First-principles data

initially bare monoclinic HfO2(-111), then modified (added HF: 0.8 per nm²), recoil ejection of HfF from the surface, kick along the outward normal to the group HfF as a whole with ligands that it shared with its neighbours, which has 6 Hf-O and 1 F-Hf bonds to the surface and whose Hf lies 1.71 Å below the highest atom, 1.31 nm² cell at 0 K, one trajectory after a recoil of 16.88 eV, the departing fragment being the kicked atoms with any ligands that hung on them, less any that have broken away
functional: r²SCAN molecular dynamics
remark: may be off, as the trajectory didn't conserve energy well
elevation gain of the departing fragment at 13.3 fs: 0.53 Å
elevation gain of the departing fragment at 26.8 fs: 1.01 Å
elevation gain of the departing fragment at 43.3 fs: 1.53 Å
elevation gain of the departing fragment at 62.8 fs: 2.03 Å
elevation gain of the departing fragment at 86.8 fs: 2.50 Å
elevation gain of the departing fragment at 119.8 fs: 3.02 Å